Within PET-OMAD-S (machine-learned potential), Ti3Te (Cmcm) is found to have a highest phonon frequency at q = 0 for the cell used in the calculation of 287.5 cm-1.

Within MACE-MPA-0+D3(BJ) (machine-learned potential), K2CeI5Br (Cm) is found to have a highest phonon frequency at q = 0 for the cell used in the calculation of 184.7 cm-1.

Within MACE-MPA-0 (machine-learned potential), MgLaGa4 (F-43m) is found to have a highest phonon frequency at q = 0 for the cell used in the calculation of 190.0 cm-1.

Within MACE-MPA-0 (machine-learned potential), Fe6AlCd (Pm-3) (1 + 1 superlattice) is found to have a highest phonon frequency at q = 0 for the cell used in the calculation of 307.7 cm-1.

Within PBEsol, Mg3ZnSe4 (P-43m) is found to have a highest phonon frequency at q = 0 for the cell used in the calculation of 305.0 cm-1, a median optical excitation energy of 5.660 eV, a VRH Poisson's ratio of 0.351, an isotropic aggregate VP of 4.457 km s⁻¹, a polycrystalline shear wave velocity of 2.136 km s⁻¹ and a Debye temperature (elastic) of 244.0 K.

WPt2Co (Cmcm) was studied in EAM (force field), where its highest phonon frequency at q = 0 for the cell used in the calculation equals 219.4 cm-1.

AgCuAuBr4 (I-4) was studied in MACE-MPA-0 (machine-learned potential) (remark: doubtful: it relaxed to a cell whose proportions differ from the given one's by over 8%), where its highest phonon frequency at q = 0 for the cell used in the calculation equals 157.6 cm-1.

WNiRh (Amm2) (1 + 1 superlattice) was studied in SevenNet-0 (machine-learned potential), where its highest phonon frequency at q = 0 for the cell used in the calculation equals 218.9 cm-1.

Within PET-OMat-S (machine-learned potential), K2InGaS4 (C2) (1 + 1 superlattice) is found to have a highest phonon frequency at q = 0 for the cell used in the calculation of 355.4 cm-1.

rock-salt AgBr (Fm-3m) was studied in PBEsol, where its highest phonon frequency at q = 0 for the cell used in the calculation equals 87.32 cm-1.

Within GFN1-xTB (tight binding), Bi4TeSeS (R3m) (1 + 1 superlattice) is found to have a highest phonon frequency at q = 0 for the cell used in the calculation of 279.0 cm-1.

RbHTe (P21/m) was studied in SevenNet-0 (machine-learned potential), where its highest phonon frequency at q = 0 for the cell used in the calculation equals 1772 cm-1.

NbPd (P4/nmm) was studied in PBEsol, where its highest phonon frequency at q = 0 for the cell used in the calculation equals 233.8 cm-1.